DFT results

Within DFT-r2SCAN, a neutral O vacancy in α-LiAlO2 (space group R-3m) is found to have a total magnetic moment difference (cell with one vacancy minus perfect cell) of 0.00 μ_B.

AlSc2Cu7Ba4O6 (space group Imm2) was studied in DFT-r2SCAN, where its surface energy of the most stable facet and termination equals 0.24 J m-2 and its work function ϕ of the energetically favoured termination of the easiest-to-form crystal face equals 2.90 eV.

Within r2SCAN+rVV10, Sc18NaS21 (space group P-62m) is found to have a theoretical density of 3.21 g/cm3, a formation energy ΔEcp relative to the most competing phases of 90 meV per atom, an atomization energy per atom of 5.65 eV/atom and a density of states at the Fermi energy of 0.30 per eV per atom.

When InSe (phase not stated) is measured, the formation enthalpy is -0.6115 eV/atom (powder, 298.15 K, uncertainty 13 kJ/mol, auxiliary data not documented, oxygen combustion calorimetry). InSe (space group P3m1) was studied in r2SCAN+rVV10, where its ΔEf equals -0.51 eV/atom.

Within DFT-HSE06, Al2Y2C3 (space group R-3m) is found to have a calculated energy band gap of 0.24 eV.

TmBa26O26N (space group Fm-3m) was studied in r2SCAN0, where its theoretical density equals 6.19 g/cm3.

a SnPb7Te8(311) slab (space group Fm-3m) was studied in r2SCAN+rVV10, where its surface formation energy equals 0.43 J m-2.

The (001) surface of Cs2WO4 (space group Pnma) was studied in DFT-r2SCAN, where its surface formation energy equals 0.21 J m-2.

RhCuGa2 (space group P21) was studied in r2SCAN+rVV10, where its ΔEf equals -0.45 eV/atom.

AlHf2N MAX phase (compare: mixture) was studied in RPBE against the same mixture relaxed again, where its energy above the competing-phase mixture (RPBE) equals 9 meV per atom.

Within the study of a defect in DD-RSH-CAM (with r2SCAN's lattice and size correction), the point defect Ag_Cd in CdLi2SiSe4 (space group P-42_1m) is found to have a donor level below the CBM (DD-RSH-CAM) of 3.06 eV, a defect acceptor level above the VBM (DD-RSH-CAM) of 0.72 eV and a DD-RSH-CAM depth of the defect's deepest level from the nearer band edge of 0.72 eV.

Within DFT (LDA), an Au2Pt3La(10-11) slab (space group R3m) is found to have a surface formation energy of 1.63 J m-2.

Within DFT-r2SCAN, Ba5Ru2O9I2 (space group P63/mmc) is found to have a ΔEf of -2.28 eV/atom.

Tm3MgPt12 (space group P4/mmm) was studied in DFT-r2SCAN (remark: 4f moments left out), where its magnetic moment equals 0.00 μ_B/atom.

a Sc5CoS4(001) slab (space group I4/m) was studied in PET-MAD, on structures that it relaxed and DFT didn't (remark: on (001), next to Co and Sc), where its dissociative adsorption energy of NH3 with fragments on neighboring sites, relaxed and evaluated with a machine-learned potential equals -2.33 eV.

Within DFT-HSE06, In2SiO5 (space group P-1) is found to have a ΔEf of -2.10 eV/atom.

YCaSi2Te6 (space group R3) was studied in DFT-r2SCAN, where its ΔEf equals -0.79 eV/atom.

Within DFT-PBEsol, the (10-10) surface of La3Lu3MoSb2 (space group P-62m) is found to have an E_vac − EF of 2.80 eV.

Bi4Si3Se12 (space group I-43d) was studied in r2SCAN+rVV10, where its bulk elastic modulus equals 24 GPa.

TlGeCl3 (space group Pna2_1) was studied in DFT-HSE06, where its calculated smallest direct band-gap energy Eg,dir equals 3.52 eV.

SnONH (space group R3m) was studied in r2SCAN+rVV10, where its theoretical density equals 5.49 g/cm3, its formation energy ΔEcp relative to the most competing phases equals 52 meV per atom and its atomization energy per atom equals 4.14 eV/atom.

Within optB86b-vdW, Bi3O10N2 (space group P2) is found to have a magnetic moment of 0.00 μ_B/atom.

Within r2SCAN+U, Fe2MgLa4O12 (space group R-3) is found to have a bulk elastic modulus of 141 GPa.

Within DFT-r2SCAN, Nb3Y6C8 (space group P-31m) is found to have a volume of 15.0 Å3/atom.